| crystal | space group | system | method | remark | result | experiment |
|---|---|---|---|---|---|---|
| p(2×2)-O on Ru(0001) at a quarter monolayer in hcp hollows | - | band of the antisymmetric W-F stretch of F bonded to Ru and W (one mode per cell) at the reacting site after the step WF6 → WF5* + F*, 1.0 nm² surface cell | r²SCAN+rVV10 | such values missed their lab check in r2SCAN+rVV10; the product may have lower forms | harmonic wavenumber 480 cm-1 | - |
| amorphous oxide with a metal composition of In:Ga:Zn = 2:1:3 | - | Zn atom (bonded to 4 O; 3.08 Å from the defect) at an O vacancy holding one H (charge -1; as H on metal; the missing O was bonded to 2 In and 2 Zn; nearest metals Zn at 1.5 Å, In at 1.7 Å, Zn at 2.1 Å, In at 2.5 Å and In at 3.5 Å) | HSE06 on r²SCAN geometries | such values missed their lab check; a learned potential made the glass; it may ionize in a larger cell; metals trap two of the electrons, and in HSE06 such forms are almost never as stable as charge +1 | quadrupole coupling C_Q of ⁶⁷Zn -22.3 MHz | - |
| amorphous ternary oxide containing indium and zinc in a mole ratio of 1 to 1 | - | O atom (bonded to 2 In and 1 Zn; 3.36 Å from the defect) at interstitial H (charge -1; as H on metal; nearest metals Zn at 1.6 Å, In at 2.0 Å, Zn at 2.4 Å, Zn at 2.7 Å and Zn at 3.1 Å) | HSE06 on r²SCAN geometries | such values missed their lab check; a learned potential made the glass; usually not the lowest form at this charge; includes a lasting rearrangement of the glass | quadrupole coupling C_Q of ¹⁷O 5.66 MHz | - |
| Ge(110) bearing one H per top Ge atom, following adsorption of 4.4 HCl per nm² | - | 1.36 nm² supercell | r²SCAN+rVV10 | a rebuilt layer, which a real surface needn't reach; this method missed its lab check on level shifts | shift of the vacuum level from the unmodified surface (against the potential deep in the slab) 0.98 eV | - |
| (855) wolfram surface | Im-3m | unreconstructed (211) vicinal | LDA on rescaled PBEsol geometries | not checked against measurements | surface energy 4.0 J/m2 | W (bcc, Im-3m): mean surface energy 2.8 J/m² |
| clean rutile SnO2(110) slab | - | ordered monolayer of the phosphonic acid C6H7O3P (R-PO(OH)2 → RPO3H* + H*, R = phenyl, H* on a surface anion), areal density 3.11 nm⁻², 2-molecule supercell | rev-vdW-DF2 | not checked against measurements; sensitive to the slab's thickness; a proton has passed between the heads, so the equation gives their average form | reaction energy per molecule (from the uncoated surface and the gas, negative if favourable) -3.50 eV; reaction energy per area (from the uncoated surface and the gas, negative if favourable) -10.9 eV/nm² | - |
| hafnium disilicide | Cmcm | C49-type, c < a < b, shear on the (010) plane in the [100] direction, all other stresses relaxed | DFT (PBEsol) | the same calculation in r2SCAN missed its lab check | ideal shear strength (first peak of the true stress) 15.8 GPa | - |
| hydroxylated monoclinic HfO2(-111) slab carrying 2.3 bridging and 2.3 terminal OH groups per square nanometer | - | band of the symmetric C-H stretch of CH3 bonded to Al (one mode per cell) at the reacting site after the step O-H* + AlMe3 → O-AlMe2* + CH4, 1.3 nm² surface cell | rev-vdW-DF2 | the product may have lower forms | mean length of the stretching bonds 1.105 Å | - |
| gas-phase protolytic ligand exchange between HfCl4 and (CH3)3CNH2 forming Hf((CH3)3CNH)Cl3 and HCl | - | - | PBE0-D3(BJ)//ωB97X-D3(BJ) | the same calculation in ωB97M-V missed its lab check on transition metals' reaction enthalpies | reaction enthalpy at 298 K 62.1 kJ/mol | - |
| O-transfer step from adsorbed CF3C(O)O to the Ir(100) surface, CF3C(O)O* → CF3CO* + O* | - | - | optB88-vdW//rev-vdW-DF2 | the same calculation in rev-vdW-DF2 missed its lab check | activation barrier from the adsorbed reactant 0.54 eV | - |
| diamond cubic elemental silicon | - | complex of H at an interstitial site and substitutional Se (H_i–Se_Si), global-minimum configuration found for each charge state | DD-r²SCAN | - | lowest principal value of the elastic dipole (positive if it expands the crystal) (charge +1, Fermi level at the valence band top) 4.1 eV; middle principal value of the elastic dipole (positive if it expands the crystal) (charge +1, Fermi level at the valence band top) 4.1 eV; highest principal value of the elastic dipole (positive if it expands the crystal) (charge +1, Fermi level at the valence band top) 9.2 eV | - |
| regular C-C bond with added H and OH near the interface of SiO2 on the polar faces of 4H-SiC (model 4) | - | 1.1 Å deep in 4H-SiC, interface 1, Si-face (0001) 4H-SiC/SiO2 | HSE06 hybrid DFT | one site in one model; the defect moves or rebonds away from this site; a lower structure may be missing; a nearby site is lower; a lower state of another sort isn't counted; not checked against measurements | binding energy (positive if bound) relative to a free H atom and a free OH radical (charge +2 before and after) 4.71 eV; binding energy (positive if bound) relative to a free H atom and a free OH radical (Fermi level at the VBM of 4H-SiC) 4.71 eV | - |
| reduced-density amorphous SiO2 | - | reaction Si-O + NH3 → Si-NH2 + H-O of one molecule with one Si-O bond, attack at the Si of one SiO4 unit, 1.61 Å bond taken as typical, leaving O shared by 2 Si with a bridging angle of 146° | PBE0-D3(BJ) on r²SCAN+rVV10 geometries | the glass is a bond-switching model; the starting state may be no true minimum | calculated gap of the cell at Γ (with the molecule beside it, before it reacts) 6.63 eV | - |
| diffusion of the Si vacancy along the (114)[1-10] symmetric tilt grain boundary in C11b WSi2 | - | - | DFT (PBEsol) | not checked against measurements | segregation energy from the same defect in bulk WSi2 (negative if bound) -1.70 eV | - |
| β-gallium sesquioxide | - | complex of H at an interstitial site and a substitutional Hf impurity at the Ga site (H_i–Hf_Ga), global-minimum configuration found for each charge state | HSE06 hybrid DFT | not checked against measurements | lowest principal value of the elastic dipole (positive if it expands the crystal) (charge 0) 10.2 eV; middle principal value of the elastic dipole (positive if it expands the crystal) (charge 0) 14.1 eV; highest principal value of the elastic dipole (positive if it expands the crystal) (charge 0) 15.3 eV | - |
| amorphous InGaZnO4 with a low mass density of 5.53 g cm⁻³ | - | In atom (with a share of the trapped electrons; neighbours O at 2.09, 2.10 and 2.18 Å; nearest metal In at 2.81 Å; 2.47 Å from the defect) at an O vacancy holding one H (charge -1; as H on metal; the missing O was bonded to 3 In and 1 Zn; nearest metals Zn at 2.1 Å, In at 2.3 Å, In at 2.5 Å, In at 2.5 Å and In at 2.8 Å) | r2SCAN meta-GGA | not checked against measurements; a learned potential made the glass; it may ionize in a larger cell; metals trap two of the electrons, and in HSE06 such forms are almost never as stable as charge +1; without the cell's charged background, about 0.2 eV higher per unit of positive charge; with the core hole its sign may differ | initial-state In 1s binding-energy shift (relative to its element's mean in the defect-free film) 0.03 eV; initial-state In 1s binding-energy shift (relative to the same atom without the defect) -0.05 eV | - |